CuAu-ordered Ga2SbAs (P-4m2) by DFT-HSE06 => computed band gap 0.66 eV [measured: GaAs0.5Sb0.5 (alloy, F-43m): band gap 0.81 eV]
Ni3AuN (Pm-3m), face: (1 0 0) by DFT-r2SCAN => E_surf of the energetically most favourable (100) termination 1.30 J/m^2, Φ_(100) (most stable termination) 5.02 eV
Nd2CoNiSi2 (P-4m2) by r2SCAN+rVV10 => ρ_calc 6.77 g cm⁻³, E_hull (compound itself excluded from the hull) -9 meV atom⁻¹, Fermi-level density of states 0.34 per eV per atom
LuO(OH) (I4/m) by DFT-HSE06 => computed band gap 4.48 eV